DFT results

We ran PBEsol on tetragonal Hf₃NbC₄ (P4/mmm, no. 123) (in the Hf₃ZrC₄ lattice) and found that its room-temperature resistivity is 23.3 μΩ·cm.

When ZnGaAl (F-43m) is calculated with r2SCAN, the room-temperature resistivity is 10.1 μΩ·cm.

We ran PBEsol on monoclinic La₄SiSeS₂ (P2/m, no. 10) (in the Y₄SiSeS₂ lattice) and found that its room-temperature resistivity is 24.6 μΩ·cm.

We ran PBEsol on PtAlO4 (Cmmm) and found that its room-temperature resistivity is 11.0 μΩ·cm.

We ran r2SCAN on Sr4MgAg (P4/mmm) (on the lattice of Ca4MgAg) and found that its room-temperature resistivity is 29.7 μΩ·cm.

We ran PBEsol on monoclinic RuNiSi₂ (Cm, no. 8) and found that its room-temperature resistivity is 46.5 μΩ·cm.

We ran r2SCAN on TaNbVN3 (P-6) and found that its room-temperature resistivity is 22.1 μΩ·cm.

When tetragonal AuIn₂ (P4/mmm, no. 123) (in the PdIn₂ lattice) is calculated with PBEsol, the room-temperature resistivity is 10.8 μΩ·cm. In experiments on unstrained AuIn2 (Fm-3m), the resistivity is 6.3 μΩ cm (273 K).

We ran PBEsol on cubic Mg₃Ca (Pm3̄m, no. 221) and found that its room-temperature resistivity is 8.1 μΩ·cm.

We ran PBEsol on CaLaPdCu (Amm2) and found that its room-temperature resistivity is 30.6 μΩ·cm.

When cubic Ti₂TaSn (Fm3̄m, no. 225) is calculated with PBEsol, the room-temperature resistivity is 37.2 μΩ·cm.

We ran r2SCAN on hexagonal HfZrVN₃ (P6₃mc, no. 186) and found that its room-temperature resistivity is 54.7 μΩ·cm.

We ran PBEsol on tetragonal NaBaNb₂O₆ (P4/mmm, no. 123) and found that its room-temperature resistivity is 13.8 μΩ·cm.

We ran PBEsol on tetragonal PtCu (P4/nmm, no. 129) and found that its room-temperature resistivity is 6.3 μΩ·cm.

We ran PBEsol on monoclinic TaTiC (Cm, no. 8) (in the TaVC lattice) and found that its room-temperature resistivity is 87.5 μΩ·cm.

We ran r2SCAN on TiMo2Sn (Ama2) (remark: doubtful) and found that its room-temperature resistivity is 87.3 μΩ·cm.